Calculated properties

r²SCAN gives a Ga atom (with a share of the trapped electrons; neighbours O at 1.84, 1.88 and 1.88 Å; nearest metal In at 2.64 Å; 4.38 Å from the defect) at an O vacancy holding one H (charge -1; as H on metal; the missing O was bonded to 1 In, 1 Ga and 2 Zn; nearest metals Zn at 1.7 Å, Ga at 2.0 Å, Zn at 2.3 Å, In at 2.5 Å and Zn at 3.2 Å) in low-density a-InGaZnO$_{4}$ model with ρ = 4.75 g·cm⁻³ (remark: not checked against measurements; a learned potential made the glass; it may ionize in a larger cell; metals trap two of the electrons, and in HSE06 such forms are almost never as stable as charge +1; without the cell's charged background, about 0.2 eV higher per unit of positive charge; with the core hole its sign may differ) an initial-state ΔBE(Ga 1s) vs. the Ga mean in the defect-free film of -0.18 eV and an initial-state gallium 1s core-electron binding energy minus that of the same atom without the defect of 0.10 eV.